Si dangling bond (backed by two Si and one Ge) with added H near the interface of SiO2 on Si0.5Ge0.5(001) strained to Si, 0.8 Å from interface 2 on the Si0.5Ge0.5 side; r²SCAN (remark: one site in one model; this method missed its lab check); relaxed Si-H bond length, charge 0 1.480 Å; ν̃_harm(Si-H), charge state 0 2243 cm^-1; anharmonic Si-H stretch LVM frequency, charge state 0 2180 cm^-1; harmonic Si-D stretch wavenumber at charge state 0 1614 cm^-1; anharmonic Si-D stretching frequency, charge state 0 1581 cm^-1
O vacancy with added H and OH near the interface of nitrided SiO2 on the polar faces of 4H-SiC, nitrided a-SiO2 on 4H-SiC(0001), Si face, interface 1, 0.9 Å into the SiO2; r²SCAN (remark: one site in one model; this method missed its lab check); relaxed Si-H bond length, charge 0 1.462 Å; ν̃_harm(Si-H), charge state 0 2335 cm^-1; anharmonic Si-H stretch LVM frequency, charge state 0 2274 cm^-1; harmonic Si-D stretch wavenumber at charge state 0 1680 cm^-1; anharmonic Si-D stretching frequency, charge state 0 1648 cm^-1